When e + CrS2 → S + CrS+ + 2e (dissociative ionization, gas phase) is calculated with PBE0-D3(BJ)//ωB97X-D3(BJ) (remark: not checked against measurements), the thermodynamic energy threshold E_thr at 0 K is 10.92 eV.

When Al substituting for Ni at the Σ5 (210)[001] symmetric tilt grain boundary in fluorite NiSi2 (one solute atom per 1.30 nm²) is calculated with RPBE (remark: not checked against measurements; the fracture surfaces are metastable; the cut leaves faces that lie above the crystal's plain ones), the change in ideal work of separation per segregant atom, Rice-Wang thermodynamic model, segregant at its most favourable site on either fracture surface (negative if embrittling) is -0.68 eV.

We ran r²SCAN on an O atom (bonded to 2 In and 2 Zn; 3.78 Å from the defect) at an O vacancy holding one H (charge -1; as H on metal; the missing O was bonded to 2 In, 1 Ga and 1 Zn; nearest metals Zn at 2.1 Å, Ga at 2.2 Å, In at 2.6 Å, Ga at 3.2 Å and In at 3.2 Å) in reduced-density amorphous InGaZnO4 (ρ = 4.75 g cm⁻³) (remark: not checked against measurements; a learned potential made the glass; it may ionize in a larger cell; metals trap two of the electrons, and in HSE06 such forms are almost never as stable as charge +1; includes a lasting rearrangement of the glass; without the cell's charged background, about 0.2 eV higher per unit of positive charge; with the core hole its sign may differ) and found that its O 1s binding energy shift without final-state effects, relative to the O average in the defect-free film is -0.09 eV and its initial-state O 1s core-level binding energy shift relative to the same atom in the defect-free structure is 0.11 eV.

We ran rev-vdW-DF2//r²SCAN+rVV10 on the reaction [C5H7O2]* + Ru(EtCp)2 → EtCp* + [C5H7O2]Ru(EtCp) (Ru(EtCp)2 = bis(ethylcyclopentadienyl)ruthenium) at a full inhibitor layer of acetylacetone (enol) (bound by Hacac + NH2* → C5H7O2* + NH3; 3.4 per nm²), less one molecule per cell, on amorphous Si3N4 with surface densities of 4.3 NH2 and 4.3 NH per nm² (supercell area of 1.16 nm²) (remark: not checked against measurements; from a constrained structure, not a true saddle; its edge-sharing tetrahedra may be unusually reactive; one patch of a glass that a learned potential made; the slab has a lower form) and found that its transition-state energy referenced to the reactants at infinite separation is 5.72 eV and its barrier height measured from the adsorbed state is 6.48 eV.

When Zn on Si's site in Si2N2O (space group Cmc21) (net spin 1 μB at charge -1 and 0 μB at charge -2) is calculated with DD-r²SCAN, the ΔQ (-1/-2) is 1.55 amu^½ Å and the largest shift in atomic position between the relaxed -1 and -2 charge states is 0.13 Å.

We ran rev-vdW-DF2 on the reaction Ni(iPr-amd)2* + H* → Ni(iPr-amd)* + HiPr-amd* on Ni/Si-terminated NiSi(111) (HiPr-amd: N,N'-diisopropylacetamidine, iPr-amd: N,N'-diisopropylacetamidinate) (remark: this method puts whole depositions too far uphill) and found that its energy of reaction with all species adsorbed separately is -2.32 eV.

We ran r²SCAN+rVV10 with HSE06 band edges on interstitial W in zinc-blende GaSb (space group F-43m) (remark: an unsure finite-size correction; a lower state may be missing; spin-orbit coupling matters here, and is left out; less sure for a partly filled d or f shell) and found that its (+/0) donor level above the valence band is 0.51 eV and its (+/0) donor level below the conduction band is 0.37 eV.

We ran RPBE on HfO2 (space group P21/c) (baddeleyite structure, axes a < b < c, β = 100°, in uniaxial strain normal to (001), lateral lattice held) (remark: not checked against measurements) and found that its theoretical strength in uniaxial strain, taken at the first true-stress peak is 11.3 GPa and its engineering strain corresponding to the ideal tensile strength is 5.6 %.

We ran PBE0-D3(BJ)//ωB97X-D3(BJ) on the gas-phase dissociative ionization e⁻ + Zn(NEtMe) → Zn + NEtMe⁺ (rearranged) + 2 e⁻ (remark: not checked against measurements) and found that its thermodynamic energy threshold E_thr at 0 K is 5.66 eV.

We ran PBEsol on rocksalt-structured GaN with substitutional Ge (18.8% of cation sites) and charge-compensating cation vacancies (6.25% of cation sites) (fully relaxed Ga36Ge9N48 supercell, one special quasi-random structure) (remark: not checked against measurements) and found that its unit-cell edge length a is 4.214 Å.

When V_O–S complex near the a-Al2O3/a-InGaZnO4 interface (within non-crystalline Al2O3, 5.1 Å from interface no. 1) is calculated with HSE06 (remark: one site in one model; this method missed its lab check), the isotropic S-33 hyperfine coupling constant of the atom with the largest spin density, charge state +1 is 105.4 MHz.

We ran r²SCAN ΔSCF on r²SCAN+rVV10 geometries on a C atom (in C5H3F6O2; bonded to H and 2 C) of reacted hexafluoroacetylacetone (enol) (turned into C5H3F6O2 (with H from the slab, on Si)) on Si(100)-(2×1):H with H–Si–Si–H dimers (adsorbed at an areal density of 0.85/nm²) (remark: its lab check passed, but had no case like this; other products may be lower) and found that its EB(C 1s) (adsorbate-free surface E_vac = 0, calibrated to one experimental line) is 289.47 eV.

We ran PBEsol on wurtzite Al0.75Sc0.25N with Ca on 6.25% of the cation sites and compensating vacancies on 2.08% of the N sites (stress-free, one quasi-random Al33Sc12Ca3N47 cell) (remark: the same calculation in r2SCAN+rVV10 missed its lab check) and found that its in-plane optical dielectric constant (perpendicular to c) is 5.37 and its high-frequency dielectric constant parallel to the c axis is 5.68.

When the gas-phase dissociation MoO(Me-amd)2 → Mo(Me-amd)2 + O (Me-amd: N,N'-dimethylacetamidinato) is calculated with ωB97M-V//ωB97X-D3(BJ) (remark: not checked against measurements), the D_0 is 6.95 eV.

We ran ωB97M-V//ωB97X-D3(BJ) on the gas-phase dissociation InMe2F → InMe2 + F (remark: not checked against measurements) and found that its D_0 is 5.23 eV.

We ran transition-state theory on HSE06-D3(BJ)//r²SCAN+rVV10 on Mo(CO)6 adsorbed on a full inhibitor layer of butanoic acid (bound by nPrCOOH + OH* → C4H7O2* + H2O; 3.4 per nm²) on amorphous SiO2 surface with an OH density of 4.1 nm⁻² (supercell area of 1.45 nm²) (remark: not checked against measurements; one patch of a glass that a learned potential made; the slab has a lower form; with estimated vibrations) and found that its activation energy for molecular desorption from the Arrhenius equation at 250 °C is 0.47 eV, its base-10 logarithm of the rate constant for desorption of the intact molecule in s⁻¹ at 150 °C is 10.8, its base-10 logarithm of the rate constant for desorption of the intact molecule in s⁻¹ at 250 °C is 11.9 and its base-10 logarithm of the rate constant for desorption of the intact molecule in s⁻¹ at 350 °C is 12.6.